{"compound": "orthorhombic N2 V1 W1", "space_group": "Pmm2", "system": "-2.4% uniaxial strain along [001]", "method": "LAK", "electronic DOS in a window of about ±0.2 eV centered on the Fermi energy [states/eV per atom]": 0.476, "mean carrier speed at the Fermi energy [10⁵ m/s]": 4.037, "energy difference ΔE with respect to the unstrained lattice [meV atom⁻¹]": 11.14, "uniaxial stress σ (positive in tension) [GPa]": -15.23}
{"compound": "Se4 V1 W1", "system": "two-dimensional structure", "method": "GGA-PBEsol", "electronic DOS in a window of about ±0.2 eV centered on the Fermi energy [states/eV per atom]": 0.551, "spin polarization around the Fermi energy [%]": -8.17, "highest spin magnetic moment among all atomic sites [μB]": 0.503}
{"compound": "rhombohedral C4 Ta3 W1", "space_group": "R3̄m", "method": "GGA-PBEsol", "electronic DOS in a window of about ±0.2 eV centered on the Fermi energy [states/eV per atom]": 0.339}
{"compound": "trigonal Ba2 S6 Ti1 V1", "space_group": "P3̄m1", "system": "-1.5% biaxial strain in the (11-20) plane", "method": "GGA-PBEsol", "remark": "doubtful: the k-mesh, or the interpolation on it, may be too coarse", "electronic DOS in a window of about ±0.2 eV centered on the Fermi energy [states/eV per atom]": 0.285}
{"compound": "ScNbN2Br2", "space_group": "P-6m2", "method": "rSCAN", "electronic DOS in a window of about ±0.2 eV centered on the Fermi energy [states/eV per atom]": 0.780}
{"compound": "TaV2MoS6", "space_group": "R3", "method": "MS2", "remark": "not the ground state; doubtful", "electronic DOS in a window of about ±0.2 eV centered on the Fermi energy [states/eV per atom]": 0.436, "spin polarization around the Fermi energy [%]": 65.05, "highest spin magnetic moment among all atomic sites [μB]": 1.784}
{"compound": "hexagonal Ni1 Sc6 Te2", "space_group": "P6̄2m", "system": "-2.4% uniaxial strain along [11-20]", "method": "DFT-LDA", "electronic DOS in a window of about ±0.2 eV centered on the Fermi energy [states/eV per atom]": 1.141, "energy difference ΔE with respect to the unstrained lattice [meV atom⁻¹]": 1.316, "uniaxial stress σ (positive in tension) [GPa]": -2.000}
{"compound": "Mn6PtAl2", "space_group": "P-62m", "system": "at 10 GPa", "method": "PW91", "remark": "doubtful", "electronic DOS in a window of about ±0.2 eV centered on the Fermi energy [states/eV per atom]": 1.111}
{"compound": "monoclinic Ge1 Si3 Ta2", "space_group": "C2", "method": "r²SCAN", "electronic DOS in a window of about ±0.2 eV centered on the Fermi energy [states/eV per atom]": 0.289}
{"compound": "MgCuF4", "space_group": "Cmmm", "method": "revTPSS", "electronic DOS in a window of about ±0.2 eV centered on the Fermi energy [states/eV per atom]": 0.500, "spin polarization around the Fermi energy [%]": -100, "highest spin magnetic moment among all atomic sites [μB]": 0.769}
{"compound": "monoclinic Bi4 Cl3 P3", "space_group": "C2/m", "system": "-2.25% biaxial strain in the (001) plane, other dimensions held", "method": "DFT-LDA", "electronic DOS in a window of about ±0.2 eV centered on the Fermi energy [states/eV per atom]": 0.319}
{"compound": "rhombohedral Al4 Co1 Ni1 Ru2", "space_group": "R3̄m", "method": "GGA-PBEsol", "electronic DOS in a window of about ±0.2 eV centered on the Fermi energy [states/eV per atom]": 0.209}